monoclinic MgGeO₂ [Cm], at 2 GPa
functional: mBJ
calculated direct band gap: 2.354 eV

alpha-CsSnI3 [Pm-3m]
functional: r2SCAN meta-GGA
calculated direct band gap: 0.505 eV

In8Se7S [Cm]
functional: HSE06 hybrid DFT
calculated direct band gap: 1.065 eV

cubic lithium hydride [Fm3̄m], +2% biaxial strain in the (001) plane, other dimensions held
functional: HSE06@PBE
calculated direct band gap: 3.957 eV